Simulation summary

| Compound | Space group | Case | expt. | Theory | Remark | Result |
|---|---|---|---|---|---|---|
| Ti5Ru6Zn | Immm | neutral Zn-on-Ru antisite (next to 6 Ru, 6 Ti and 2 Zn), 24-atom cell, from the pure elements | - | PBEsol | - | formation enthalpy 0.8 eV |
| dilithium oxide | Fm$\bar{3}$m | (311) facet, 5.5 Å film | bulk Li2O (Fm-3m): band gap 8.0 eV (single crystal) | HISS | - | calculated bandgap 4.0 eV |
| DyNi2Ge2 | I4/mmm | (100) surface, 8.1 Å film | - | PBEsol | - | average nearest-neighbor distance 2.424 Å; slab thickness between the outermost nuclei 6.565 Å; smallest interatomic separation 2.291 Å |
| YHfPt$_6$ | P4/mmm | neutral vacant platinum site (Va$_\text{Pt}$) (next to 8 Pt and 4 Y), 32-atom cell | - | r2SCAN | - | near-Fermi-level density of states (DOS, window half-width ≈ 0.4 eV) 0.466 states/eV per atom |
| distrontium cerium oxide | Pbam | sodium dopant on a strontium site (Na$_\text{Sr}$), 1 in 8 | - | DD-r2SCANH | - | calculated maximum bandgap in the neighbourhood of the Fermi energy 3.809 eV; net spin magnetization integrated over the cell 1 μB; maximum site-projected spin moment 0.205 μB |
| Hf$_2$WIrO$_8$ | Cmmm | neutral tungsten on the hafnium site (W$_\text{Hf}$), 24-atom cell | - | vdW-DF-cx | doubtful: the moment doesn't fit the electron count, so bands are partly filled on this k-mesh | net spin magnetization integrated over the cell 1.737 μB; maximum site-projected spin moment 0.948 μB |
| NbRhCoGa | F$\bar{4}$3m | (110) facet, 10.7 Å film | - | PBEsol | - | net spin moment 0.1 μB per atom |
| HfRuPtSi$_2$ | I$\bar{4}$m2 | (100) facet, 7.9 Å film | - | LDA | - | vacuum work function 4.9 eV |
| Nb$_2$V$_3$Al | R$\bar{3}$m | molybdenum dopant on a vanadium site (Mo$_\text{V}$), 1 in 12 | - | LDA | doubtful: it includes the strain energy of another functional's geometry | substitution energy -0.2 eV |
| CsLaSTe | R3m | lutetium dopant on a lanthanum site (Lu$_\text{La}$), 1 in 13 | - | PBEsol | - | substitution energy 0.6 eV |
| Sc4CNO2 | I4/mmm | - | - | r2SCAN | - | near-Fermi-level density of states (DOS, window half-width ≈ 0.4 eV) 0.197 states/eV per atom |
| VFeIrPt | Pmmm | Ru substituting for Fe, 1 in 8 | - | PBEsol | doubtful | near-Fermi-level density of states (DOS, window half-width ≈ 0.4 eV) 0.828 states/eV per atom; spin polarization ratio near the Fermi energy -30.94 %; net spin magnetization integrated over the cell 10.12 μB; maximum site-projected spin moment 2.261 μB |
| YPdTl | P31m | neutral yttrium on the palladium site (Y$_\text{Pd}$) (next to 3 Tl and 6 Y), 27-atom cell | - | HSE06 | - | near-Fermi-level density of states (DOS, window half-width ≈ 0.4 eV) 0.474 states/eV per atom |
| LiH$_3$N$_3$C$_3$O$_3$Cl | R3m | neutral vacant oxygen site (Va$_\text{O}$), 28-atom cell | - | PBE0 | - | calculated maximum bandgap in the neighbourhood of the Fermi energy 5.703 eV; calculated gap between the highest occupied and lowest unoccupied levels 5.703 eV |
| MgCd3Hg3S7 | P1 | Cu substituting for Cd (site 1 of 3), 1 in 6 | - | SevenNet-l3i5 (machine-learned potential) | - | substitution energy 1.1 eV |
| TiIrZnGa | F$\bar{4}$3m | - | - | r2SCAN+SOC | - | conduction-band effective mass 1.78 mₑ |